Simulation summary

formula  symmetry  system  functional  remark  isotropic ⁶⁹Ga hyperfine coupling a [MHz]  axial ⁶⁹Ga hyperfine coupling b (A∥ = a + 2b) [MHz]
wurtzite GaN  P63mc  Ga on N's site, charge 0, spin 1, about C3v symmetry, nucleus: Ga with 3 N at 1.92 to 1.94 Å and 1 Ga at 2.30 Å, 2.3 Å from the atom with the most spin, mean of 3 alike  HSE06  the isotropic part lacks core polarization  259  34.8